Simulation summary

| formula | system | theory | remark | N 1s core-level shift (CLS) referenced to N with 2 C and one Si as bonded neighbors in the free tris(dimethylamino)silane (3DMAS) molecule [eV] |
|---|---|---|---|---|
| α-cristobalite SiO2(101) with 4.9 single silanols per nm² | N atom (in C4H13N2O3Si; bonded to 2 C and Si) of the adsorbed product of the step O-SiH(NMe2)2* + O3 → O-Si(NMe2)2(OOOH)* (earlier: SiH(NMe2)3 binds at O-H and loses NMe2 as HNMe2), coverage 0.61 per nm² | PBEsol ΔSCF on r²SCAN+rVV10 geometries | not checked against measurements; the product may have lower forms | 0.51 |